First-principles data

At the DFT-PBEsol level, Ti2TaPd3Si2Ge in Pm shows a formation energy of -0.8 eV atom⁻¹. According to PBE+D3(BJ), a sheet of LaCI in C2/m (2 layers) has a density of states within about 0.2 eV of the Fermi energy of 0.315 states/eV per atom. At the HSE06@PBE level, In_Lu (4-fold site) in monoclinic GaLuO3 in Cm (substituted fraction x = 1/6) shows a theoretical largest spacing between adjacent energy levels near the Fermi level of 3.880 eV and a theoretical HOMO-LUMO gap of 3.880 eV. According to DFT-PBE, trigonal ZnSiN2 in P3m1 has a lowest ω_opt(Γ) (< 0 if imaginary) of 164.9 1/cm. At the r²SCAN+D3(BJ)-ATM level, V_S⁰ (site 1 of 4) in hexagonal ordered W0.75Mo0.25S2 in P-6m2 (vs. pure elements, 48 atoms/cell) shows a formation enthalpy of 3.5 eV. According to r²SCAN+D3(BJ), a 2D form of monoclinic PdNb2S6 in C2/m (1L) has an avg. NN distance rNN of 2.400 angstrom, an out-of-plane distance between the outermost atoms of 3.643 angstrom, a unit-cell parameter a of 3.275 angstrom and a cell length b of 18.15 angstrom. At the DFT-PBE level, Ti_As in rhombohedral AsFeO3 in R3m (substituted fraction x = 1/6) shows an average distance from the impurity site to the 3 nearest atoms of 1.854 angstrom and a per-atom volume change ΔV/V0 of 5.874 %. According to DFT-PBE, the rhombohedral ScAlO3 (11-20) surface in R3c (10.2 Å thick) has an IP of 6.6 eV.